First-principles data

Q: What does MACE-MPA-0 (machine-learned potential) give for HfTi5Zr2O2 in I4/mmm?
A: The transverse speed of sound in a polycrystal is 2.615 km/s and the elastic Debye temperature is 348.5 K.

Q: What does MACE-MPA-0 (machine-learned potential) give for Sc4Ga2Ge3O15 in Cc?
A: The transverse speed of sound in a polycrystal is 3.705 km/s and the elastic Debye temperature is 531.0 K.

Q: What does MACE-MPA-0 (machine-learned potential) give for Al4Si2SeS in I-4?
A: The transverse speed of sound in a polycrystal is 3.217 km/s and the elastic Debye temperature is 380.6 K.

Q: What does PBEsol give for Ni3PtSi4 in Pm?
A: The transverse speed of sound in a polycrystal is 3.292 km/s and the elastic Debye temperature is 470.4 K.

Task: estimate the MACE-MPA-0 (machine-learned potential) result for Pb2Sb2O4ICl in Amm2.
Answer: transverse speed of sound in a polycrystal 1.166 km/s and elastic Debye temperature 141.0 K

Task: estimate the r2SCAN result for Mg2Cd4SSe5 in P1.
Answer: transverse speed of sound in a polycrystal 1.851 km/s and elastic Debye temperature 206.0 K

Task: estimate the PBEsol result for Mg2Sn2GeO8 in C2/m.
Answer: transverse speed of sound in a polycrystal 2.858 km/s and elastic Debye temperature 418.3 K

Task: estimate the MACE-MPA-0 (machine-learned potential) result for CaMgSn2P4O16 in C2/m.
Answer: transverse speed of sound in a polycrystal 3.615 km/s and elastic Debye temperature 509.3 K

Q: What does PET-MAD-S 1.6 (machine-learned potential) give for ZrMgLi2SeS3 in Pm?
A: The transverse speed of sound in a polycrystal is 3.171 km/s and the elastic Debye temperature is 394.9 K.

Q: What does EAM (force field) give for CuCo5Pt2 in Cmmm?
A: The transverse speed of sound in a polycrystal is 2.046 km/s and the elastic Debye temperature is 301.0 K.

Task: estimate the r2SCAN result for Au2AsPO8 in P-4.
Answer: transverse speed of sound in a polycrystal 2.510 km/s and elastic Debye temperature 351.3 K

Q: What does MACE-MPA-0+D3(BJ) (machine-learned potential) give for Al5Sc3Y16O36 in P1?
A: The transverse speed of sound in a polycrystal is 3.530 km/s and the elastic Debye temperature is 485.6 K.

Task: estimate the PET-OMat-S (machine-learned potential) result for In3Ag5 in Amm2.
Answer: transverse speed of sound in a polycrystal 1.421 km/s and elastic Debye temperature 176.0 K

Q: What does PET-OMat-S (machine-learned potential) give for Cu2Ni4Co in C2/m?
A: The transverse speed of sound in a polycrystal is 2.993 km/s and the elastic Debye temperature is 447.6 K.

Task: estimate the r2SCAN result for Sc3Y3P2As3Sb in Cm.
Answer: transverse speed of sound in a polycrystal 3.342 km/s and elastic Debye temperature 388.1 K

Q: What does PBEsol give for AlGaMgSe2TeS in P1?
A: The transverse speed of sound in a polycrystal is 2.111 km/s and the elastic Debye temperature is 236.9 K.

Q: What does HSE06 give for In8IrCu3 in Pm-3m (remark: doubtful)?
A: The transverse speed of sound in a polycrystal is 2.010 km/s and the elastic Debye temperature is 240.8 K.

Task: estimate the PET-MAD-S 1.6 (machine-learned potential) result for Hg4Mg4RbCsAs6 in Fmmm.
Answer: transverse speed of sound in a polycrystal 1.689 km/s and elastic Debye temperature 186.2 K

Task: estimate the SevenNet-l3i5 (machine-learned potential) result for CsAg2Br2Cl in Ama2.
Answer: transverse speed of sound in a polycrystal 0.957 km/s and elastic Debye temperature 96.44 K

Task: estimate the PBEsol result for YSbS3 in P21/m.
Answer: transverse speed of sound in a polycrystal 2.643 km/s and elastic Debye temperature 311.8 K

Task: estimate the PBEsol result for Ga2NiRh3 in P4/mmm.
Answer: transverse speed of sound in a polycrystal 2.691 km/s and elastic Debye temperature 382.8 K

Q: What does HSE06 give for Al4AuCuSc6 in I4/mmm?
A: The transverse speed of sound in a polycrystal is 3.271 km/s and the elastic Debye temperature is 405.3 K.

Task: estimate the r2SCAN result for Pt3NiTa8 in P422.
Answer: transverse speed of sound in a polycrystal 2.534 km/s and elastic Debye temperature 327.6 K

Q: What does MACE-MPA-0 (machine-learned potential) give for Ni6Pt2Co3FeV4 in C2?
A: The transverse speed of sound in a polycrystal is 3.091 km/s and the elastic Debye temperature is 447.4 K.

Q: What does r2SCAN give for Sc4AsTeSe3 in Cm?
A: The transverse speed of sound in a polycrystal is 2.983 km/s and the elastic Debye temperature is 342.7 K.

Task: estimate the r2SCAN result for AlRhIrW in I4/mmm.
Answer: transverse speed of sound in a polycrystal 3.357 km/s and elastic Debye temperature 460.3 K

Q: What does PET-OMat-S (machine-learned potential) give for Mo2Nb4SiGe3 in Amm2?
A: The transverse speed of sound in a polycrystal is 3.332 km/s and the elastic Debye temperature is 436.4 K.

Task: estimate the PET-OMat-S (machine-learned potential) result for Al3CuNiPdZrHf2 in Pm.
Answer: transverse speed of sound in a polycrystal 2.524 km/s and elastic Debye temperature 329.3 K

Q: What does MACE-MPA-0 (machine-learned potential) give for Co6BSnPb in F-43m?
A: The transverse speed of sound in a polycrystal is 2.433 km/s and the elastic Debye temperature is 350.6 K.

Q: What does PET-OMat-S (machine-learned potential) give for Mo4W2NbTa in P2/m?
A: The transverse speed of sound in a polycrystal is 2.742 km/s and the elastic Debye temperature is 359.9 K.

Q: What does PET-OMat-S+D3(BJ) (machine-learned potential) give for BeZnMg6S8 in Amm2?
A: The transverse speed of sound in a polycrystal is 3.107 km/s and the elastic Debye temperature is 378.4 K.

Q: What does PET-OMat-S (machine-learned potential) give for Al4RuCo5WTi in Pmmm?
A: The transverse speed of sound in a polycrystal is 3.061 km/s and the elastic Debye temperature is 437.1 K.